Computed values

According to r2SCAN+U, NaCuNiF₆ in P2₁ has a maximum on-site magnetic moment of 1.54 Bohr magnetons, a μ0M of 0.00 T, an unsigned degree of spin polarisation at EF of 100 % and a min(E_non-FM) − EFM of -65.1 meV per magnetic atom.